Simulation summary

Calculations on DyNiO3 (Pnma) with r²SCAN+U yield a crystal density of 8.46 g cm⁻³.

With r²SCAN+U, we obtain for barium manganese fluoride (Ba2MnF6) (P-3m1, trigonal) a crystal density of 5.43 g cm⁻³.

Calculations on B19 TiPt (Pmma) with r2SCAN yield a crystal density of 13 g cm⁻³.

Calculations on potassium chromium fluoride (KCrF6) (R-3, rhombohedral) with r²SCAN+U yield a crystal density of 3.10 g cm⁻³.